[AgI2]- (solvent: water) (linear, singlet) was studied in ωB97M-V/SMD//B3LYP-D4 with no outer waters, where its Wiberg bond order from Ag to I equals 0.39.